Calculated properties

When tetragonal ZrAuSiAs (#129) is calculated with SevenNet-l3i5 (machine-learned potential), the E_f is -0.50 eV atom⁻¹.

When orthorhombic TiSnSe₄ (#74) is calculated with SCAN (remark: doubtful: it includes the strain energy of another functional's geometry), the E_f is -0.74 eV atom⁻¹.

We ran rev-vdW-DF2 on trigonal ordered HfSe₁.₅Te₀.₅ (#164) (P-3m1 configuration, 25% heteroatomic pairs) (remark: doubtful: it includes the strain energy of another functional's geometry) and found that its E_f is -1.28 eV atom⁻¹.

We ran PBE on In3P2As (Imm2) and found that its E_f is -0.25 eV atom⁻¹.

When CoCuAl (Imma) is calculated with PET-OMat-S (machine-learned potential), the E_f is -0.07 eV atom⁻¹.

We ran PBE on Pd3Au3Al2 (R-3m) and found that its E_f is -0.44 eV atom⁻¹.

We ran PBEsol on monoclinic PtReSe₄ (#10) (remark: doubtful: it includes the strain energy of another functional's geometry) and found that its E_f is -0.16 eV atom⁻¹.

When Ge3Si3N8 (P-6) is calculated with PET-OMAD-S+D3(BJ) (machine-learned potential), the E_f is -0.79 eV atom⁻¹.

We ran WC on tetragonal MoCrNi₂ (#123) (remark: doubtful: it includes the strain energy of another functional's geometry) and found that its E_f is 0.05 eV atom⁻¹.

When an ultrathin sheet of PtSSe is calculated with PET-OMat-S (machine-learned potential), the E_f is -0.38 eV atom⁻¹.

We ran PBE on hexagonal CaNi₅ (#191) and found that its E_f is -0.11 eV atom⁻¹.

When orthorhombic HfTiSi₂O₈ (#47) is calculated with PBEsol, the E_f is -2.92 eV atom⁻¹.